With r²SCAN+rVV10, we obtain for tungsten carbide (101̄0) with a Hf₃Al₃C₅ (0001) overlayer, lattice match 2 a work of separation of 4.21 J/m², a shortest distance across of 1.99 Å and a contact potential of -2.06 eV.
Calculations on P-3m1 Sb2Te(0001) on P-3m1 SrZn2As2(0001) with r²SCAN+rVV10 with HSE06 band edges (remark: this method failed a lab check: a barrier's change between two metals on one substrate) yield an electron barrier of 0.993 eV and a hole barrier of 0.0947 eV.